DFT results

crystal & space group & theory & result \\
\hline
tetragonal YRu$_2$Zn$_2$B & P4/mmm & r2SCAN & abs(C$_Q$) for B 1.52 MHz; highest nuclear quadrupole resonance frequency of boron 0.758 MHz \\
LaYPdAu & F-43m & r2SCAN & electronic density of states N(E$_F$) with SO coupling 0.74 per eV per atom \\
SrNi2Ti2O7 & Fmm2 & r2SCAN+U & bulk modulus K 143 GPa \\
Cu2In2TeS3 & C2 & r2SCAN+SOC & r2SCAN band gap with spin-orbit coupling 0.32 eV \\